DFT results

With DFT (r2SCAN), we obtain for a neutral Cu vacancy (site 2 of 2) in Cu3Si (space group Pmmn) (32-atom cell) a density of states within about 0.4 eV of the Fermi level of 0.270 states/eV per atom.